| Compound | Space group | System | Method | Volume [Å³/atom] |
|---|---|---|---|---|
| Ag2As2HgMgS6 | P1 | -1.5% [100] uniaxial strain | DFT-r2SCAN | 22 |